First-principles data

r2SCAN with HSE06 band edges gives Sb on Zn's site in MgZn3Se4 (P-43m) (an ordered alloy) a ZPL energy for hole capture by the 0 charge state of 1.94 eV, a reorganization energy for hole capture by the q = 0 defect of 0.75 eV, an average phonon energy ⟨ħω⟩ for hole trapping at a defect of charge 0 of 15 meV, a lower-bound estimate of the Huang–Rhys parameter S for hole trapping in charge state 0 of 50.0, a classical hole capture barrier (q = 0) of 0.48 eV and an emission linewidth at 300 K for hole capture by the 0 charge state of 0.47 eV.

DD-RSH-CAM gives a Cd-for-B substitution in cubic BP (remark: not converged with the cell's size; this method missed its lab check on levels) a ZPL energy for electron capture by the 0 charge state of 1.15 eV, an E_rel (e⁻ capture at q = 0) of 0.15 eV, a mean energy of the phonons coupled to electron capture by a center of charge 0 of 79 meV, a lower-bound Huang-Rhys factor for capture of an electron by the defect with charge 0 of 1.9, a configuration-coordinate crossing-point barrier for electron capture by the 0 charge state of 1.63 eV and a luminescence peak if a centre of charge 0 captures an electron radiatively of 0.99 eV.

r2SCAN with HSE06 band edges predicts that a Pd-for-Ba substitution in rhombohedral BaTiO3 (remark: a charge may not be stable) has a ZPL energy for electron capture by the +1 charge state of 2.58 eV, an E_rel (e⁻ capture at q = +1) of 0.89 eV, a mean energy of the phonons coupled to electron capture by a center of charge +1 of 62 meV, a lower-bound Huang-Rhys factor for capture of an electron by the defect with charge +1 of 14.4, a configuration-coordinate crossing-point barrier for electron capture by the +1 charge state of 0.81 eV and an emission bandwidth at 300 K for electron capture by a center of charge +1 of 0.60 eV.

r2SCAN+rVV10 with HSE06 band edges gives a Ti-for-Ge substitution in ordered GeSe0.75S0.25 (#2) (at the 2i position of the ordered alloy, a site surrounded by 1 S and 2 Se atoms at 2.53 Å on average) (remark: this method missed its lab check on levels) a ZPL energy for electron capture by the +1 charge state of 0.79 eV.

HSE predicts that a Fe-for-Al substitution in ordered In0.25Al0.75P (#215) (alloy with an ordered atomic arrangement) (remark: this method missed its lab check on levels) has a ZPL energy for electron capture by the 0 charge state of 1.45 eV, an E_rel (e⁻ capture at q = 0) of 0.14 eV, a mean energy of the phonons coupled to electron capture by a center of charge 0 of 44 meV, a lower-bound Huang-Rhys factor for capture of an electron by the defect with charge 0 of 3.3, a configuration-coordinate crossing-point barrier for electron capture by the 0 charge state of 2.94 eV and a luminescence peak if a centre of charge 0 captures an electron radiatively of 1.31 eV.

DD-RSH-CAM gives Sr on Ga's site in GaAl3P4 (P-43m) (an ordered alloy) (remark: this method missed its lab check on levels) a ZPL energy for electron capture by the 0 charge state of 1.67 eV, an E_rel (e⁻ capture at q = 0) of 0.23 eV, a mean energy of the phonons coupled to electron capture by a center of charge 0 of 35 meV, a configuration-coordinate crossing-point barrier for electron capture by the 0 charge state of 2.23 eV, a luminescence peak if a centre of charge 0 captures an electron radiatively of 1.44 eV and an emission bandwidth at 300 K for electron capture by a center of charge 0 of 0.28 eV.

DD-RSH-CAM predicts that a Mn-for-Ta substitution in Ta3N5 (#63) (8f position, CN = 6 (N), average neighbour distance 2.09 Å) (remark: a lower state may be missing; this method missed its lab check on levels) has a ZPL energy for electron capture by the -1 charge state of 1.31 eV, an E_rel (e⁻ capture at q = -1) of 0.70 eV, a mean energy of the phonons coupled to electron capture by a center of charge -1 of 71 meV, a lower-bound Huang-Rhys factor for capture of an electron by the defect with charge -1 of 9.8, a configuration-coordinate crossing-point barrier for electron capture by the -1 charge state of 0.13 eV and a luminescence peak if a centre of charge -1 captures an electron radiatively of 0.61 eV.

r2SCAN+rVV10 with HSE06 band edges predicts that a Gd-for-Mo substitution in 2H-MoSe2 (remark: the carriers may be the host's own; this method missed its lab check on levels) has a ZPL energy for electron capture by the 0 charge state of 1.05 eV, an E_rel (e⁻ capture at q = 0) of 0.02 eV and an emission bandwidth at 300 K for electron capture by a center of charge 0 of 0.08 eV.